Computed values

Q: What does Boltzmann equation in r²SCAN+rVV10 give for ordered InSb0.5P0.5 [I-42d, no. 122]?
A: The share of the lattice thermal conductivity that is tunnelling between modes at 300 K by the Boltzmann equation in r2SCAN is 0.90 %, the ratio of the best direction's lattice thermal conductivity to the worst's at 300 K by the Boltzmann equation in r2SCAN is 1.06, the lattice thermal conductivity in its worst direction at 300 K by the Boltzmann equation in r2SCAN is 12.81 W/(m K), the mean width of the phonons, as a share of their frequency, at 300 K by the Boltzmann equation in r2SCAN is 0.71 % and the mean lattice thermal conductivity at 300 K by the Boltzmann equation in r2SCAN is 13.32 W/(m K).

Q: What does r²SCAN+U give for MgMnAl2O6 [R3, no. 146] (remark: the magnetic order is undecided)?
A: The net moment is 0.30 μB per atom.

Q: What does r2SCAN give for RbLuF4 [P2_1/c, no. 14]?
A: The density is 5.59 g/cm³, the energy above competing phases is 15 meV/atom and the cohesive energy is 5.37 eV/atom.

Task: estimate the r2SCAN result for Sc3ZnAl7Ge [Cmcm, no. 63].
Answer: plasma energy in r2SCAN 3.96 eV, resistivity at 300 K of a square wire 8 nm wide in r2SCAN 29.5 μΩ cm, phonon-limited resistivity at 77 K by Ziman's formula in r2SCAN 2.53 μΩ cm, Drude lifetime of the electrons at 300 K in r2SCAN 14.0 fs, rise of the phonon-limited resistivity with temperature at 300 K in r2SCAN 0.387 % per K and ratio of the highest to the lowest resistivity by direction in r2SCAN 5.49